gas-phase ligand exchange Rh(EtCp)(CO)2 + Al(CH3)3 → Rh(CH3)(CO)2 + Al(EtCp)(CH3)2; ωB97X-D3(BJ); Rh–C bond distance (reacting bond, first reactant) 2.22 angstrom; Rh–C Mayer bond order in the first reactant (reacting bond) 1.67; Rh Hirshfeld charge (first reactant) 0.21 e; d(Al–C) of the reacting bond in the second reactant 1.96 angstrom; Mayer's bond order for the reacting aluminum-carbon bond in the second-listed reactant 1.05; Al Hirshfeld charge (reactant 2) 0.59 e
transition state of the gas-phase protolysis Rh(EtCp)(CO)2 + HBr → RhBr(CO)2 + EtCpH, singlet path; EtCpH: 1-ethylcyclopentadiene; ωB97X-D3(BJ); breaking Rh–C bond length 2.23 angstrom; Mayer bond order of the breaking Rh–C bond 1.62; breaking H–Br bond length 1.85 angstrom; Mayer bond order of the breaking H–Br bond 0.44; bond-forming Rh···Br distance 3.44 angstrom; Mayer bond order between the bond-forming Rh and Br atoms 0.14